First-principles data

Compound & Space group & System & Method & Remark & Result \\
\hline
CsK$_{2}$Ag$_{3}$As$_{2}$ & R$\bar{3}$m, #166 & - & r²SCAN+rVV10 & - & magnetic moment 0.00 μB per atom \\
Zr$_{5}$CuSb$_{3}$ & P6$_{3}$/mcm, #193 & - & Ziman's formula (on r²SCAN's electron-phonon coupling, with PBEsol's spin-orbit correction) & - & rise of the phonon-limited resistivity with temperature at 300 K in r2SCAN, with any correction for spin-orbit coupling 0.358 % per K \\
NbOsB(310) & Pbam, #55 & - & r2SCAN meta-GGA & - & work function 4.32 eV \\
Cd3Nb6O11 & P-3m1 & - & r2SCAN meta-GGA & - & electronic permittivity by r2SCAN 9.08 \\
Hf$_{2}$InP & P6$_{3}$/mmc, #194 & - & r²SCAN+rVV10 & - & magnetic moment 0.00 μB per atom \\
Sr$_{4}$Nb$_{2}$O$_{9}$ & P$\bar{3}$c1, #165 & - & r2SCAN meta-GGA & - & volume 15.2 Å³ per atom \\
orthorhombic LaInO$_{3}$ & Pnma, #62 & element: O & PBEsol, harmonic & - & root-mean-square displacement of O along one axis at 298 K by PBEsol 0.095 Å \\
Ca$_{5}$CuSi$_{3}$(10$\bar{1}$1) & P6$_{3}$/mcm, #193 & - & r2SCAN meta-GGA & perhaps lowered by a distortion & surface energy 0.48 J/m² \\
spinel CoFe$_{2}$O$_{4}$ & - & - & r²SCAN+U & - & free path beyond which half of the heat is carried at 300 K by the Boltzmann equation in r2SCAN+U 164.3 nm; share of the heat-carrying phonons' scattering that is by four-phonon collisions at 300 K by the Boltzmann equation in r2SCAN+U 4.7 % \\
Na$_{3}$AlAs$_{2}$ & Ibam, #72 & - & HSEsol & - & volume 23.9 Å³ per atom \\
SrO$_{3}$ & Aea2, #41 & - & Boltzmann equation in the hybrid HSE06 & - & mean width of the phonons, as a share of their frequency, in HSE06 at 300 K 11.5 % \\
chalcopyrite BeSiAs$_{2}$ & - & - & r²SCAN+rVV10 & - & lattice thermal conductivity in its best direction at 300 K by the Boltzmann equation in r2SCAN 129.57 W/(m K) \\